DFT results

- Bi1 Na6 O8 Sb1 (P2, #3): DFT-PBE average volume per atom 13 Å3/atom
- ordered In0.4Ga0.2Al0.4P (Cm, #8): PET-OMAD-S (machine-learned potential) (remark: without LO-TO splitting) highest-frequency Γ mode without LO–TO splitting 422 1/cm
- Co2 I1 Pr2 (P6_3/mmc, #194): DFT (LDA) net spin moment 0.0 μ_B/atom
- Co1 Cu1 Ni1 (P3m1, #156), lithium atom occupying a copper lattice site (Li_Cu), doped with 25% lithium: DFT-PBEsol unit-cell edge length a 2.455 angstrom, c lattice constant 6.111 angstrom, ⟨d⟩ from the doped site to its 12 NNs 2.491 angstrom, ΔV/V (per-atom volumes) -0.350 %